Calculated properties

Crystal  Space group  Theory  Remark  ΔH_mix relative to SrPb2Br6 (R-3m) and SrPb2I6 (R-3m) [meV atom⁻¹]
SrPb2I2Br4  Pm, No. 6  HSE06 hybrid DFT  doubtful: it includes the strain energy of another functional's geometry  12.52